Simulation summary

Ag4Sn [I4/m]
functional: WC
mean density of states in a window of roughly ±0.4 eV centred on EF: 0.288 states/eV per atom

Sr2Ru4Ge2AsP [Amm2], +1% biaxial strain in the (100) plane
functional: MACE-MPA-0 (machine-learned potential)
strain-induced change in total energy: 1.895 meV per atom
average in-plane normal stress (+ tensile, − compressive): 1.528 GPa